DFT results

At the r2SCAN+rVV10 level, the reaction O-InMe2* + H2O2 → O-InMe(OMe)* + H2O (oxidant's insertion; following O-H* + InMe3 → O-InMe2* + CH4; the grafted In is bonded to one O and one OH of the surface) on α-cristobalite SiO2(101) with 4.9 single silanols per nm² (1.63 nm² cell) shows an E_HOMO − E_vac of the slab before the reaction step of -6.59 eV and a position of the initial slab's lowest empty electronic state relative to E_vac of -1.40 eV.